DFT results

Crystal & Symmetry & Functional & Theoretical electronic band gap [eV] \\
\hline
Fe$_3$AlO$_6$ (iron aluminum oxide) & R3 & HSE06 & 3.40 \\
MnFe$_2$F$_8$ (manganese iron fluoride) & Cmmm & HSE06 & 2.62 \\
Ni6MnFe2Si3O16 & R3m & HSE06 & 2.20 \\
La$_3$GaP$_4$ (lanthanum gallium phosphide) & P2$_1$/m & r2SCAN+rVV10 & 0.07 \\
Ag$_3$CuTeS & P2$_1$/m & HSE06+D3 & 0.00 \\
Ni(BF$_4$)F$_2$ & P$\bar{1}$ & r2SCAN+U & 1.20 \\
ScSbSe$_2$ & P2$_1$/m & r2SCAN+rVV10 & 0.88 \\
KYSe$_2$ (potassium yttrium selenide) & R$\bar{3}$m & r2SCAN+rVV10 & 2.28 \\
RbSrSi$_2$NH$_6$F$_{22}$ & P1 & r2SCAN & 4.86 \\
InBrF2 & Cmcm & HSE06 & 2.58 \\
La$_2$I$_3$Br$_2$ & P2$_1$/m & HSE06 & 0.87 \\
MgBe2H6 & C2/c & r2SCAN & 5.28 \\